gas-phase dissociative ionization e⁻ + TiCl2(NEtMe) → TiCl2 + NEtMe⁺ (rearranged) + 2 e⁻
functional: CCSD(T)//ωB97X-D3(BJ)
remark: not checked against measurements
thermodynamic threshold (T = 0 K): 8.92 eV